{"formula": "CaCo2Si2N", "sg": "I4/mmm", "case": "(100) surface, 3.7 Å film", "xc": "r²SCAN", "work function φ [eV]": 3.93}
{"formula": "SrRhAs", "sg": "P213", "case": "(001) surface, 9.7 Å film", "xc": "LDA", "work function φ [eV]": 3.65}
{"formula": "RhPtNi2", "sg": "I-4m2", "case": "(100) surface, 5.5 Å film", "xc": "optB88-vdW", "work function φ [eV]": 5.15}
{"formula": "BaPtSi3", "sg": "I4mm", "case": "(100) surface, 8.8 Å film", "xc": "PBEsol", "work function φ [eV]": 3.71}
{"formula": "Ta3W4Cr", "sg": "P4/mmm", "case": "(110) surface, 4.5 Å film", "xc": "r²SCAN", "work function φ [eV]": 4.66}
{"formula": "Ba2Pt", "sg": "R-3m", "case": "(11-20) surface, 11.3 Å film", "xc": "HSE06", "work function φ [eV]": 2.25}
{"formula": "Pt2AuGa2", "sg": "P4/mbm", "case": "(100) surface, 14.8 Å film", "xc": "MS-B86bl", "work function φ [eV]": 4.86}
{"formula": "MoMn2Al", "case": "film, in (110) orientation,, about 8 Å thick, with Sn for the outermost Al", "xc": "r²SCAN", "remark": "doubtful", "work function φ [eV]": 4.42}